Simulation summary

compound; functional; electron affinity [eV]
Si(111) surface with 2/3 ML of H and 1/3 ML of Br; HSE06; 4.42
C face of 3C-SiC(111) with 1/3 ML each of CN, H and SiH3 at a strain of +2.2%; r2SCAN; 5.84